Computed values

According to HSE12, the (100) surface of Zr3Nb2N5 (C2/m) (13.8 Å film) has a WF of 4.7 eV.

According to DFT (LDA), the (10-10) face of CaHgSn intermetallic (#186) (film 12.5 angstroms in thickness) has a WF of 4.4 eV.